Calculations on ZnEu₂BaO₅ (space group #62) with DFT-LDA yield a formation energy of -2.9 eV per atom.

Calculations on La₂O₂(SO₄) (lanthanum oxysulfate) (space group #15) with BEEF-vdW yield a formation energy of -2.7 eV per atom.